DFT results

| formula | case | method | remark | electric quadrupole coupling constant C_Q of the O-17 nucleus [MHz] |
|---|---|---|---|---|
| non-crystalline In–Ga–Zn oxide with [In]:[Ga]:[Zn] = 3:1:1 | O atom (bonded to 2 In and 1 Ga; to 1 In and 2 Ga without the defect; 2.44 Å from the defect) at interstitial H (charge +1; as a hydroxyl; nearest metals Zn at 2.3 Å, Zn at 2.5 Å, In at 2.6 Å, In at 2.8 Å and In at 2.8 Å) | LAK on r2SCAN geometries | such values missed their lab check; a learned potential made the glass; includes a lasting rearrangement of the glass | 5.33 |